{"compound": "hydroxylated m-HfO2(-111) with 2.3 terminal and 2.3 bridging OH per nm²", "system": "reaction O-H* + TaF5 → O-TaF4* + HF (first ligand exchange), 1.31 nm² supercell", "method": "r2SCAN+rVV10", "length of the newly formed Ta–O bond in the product [angstrom]": 1.92}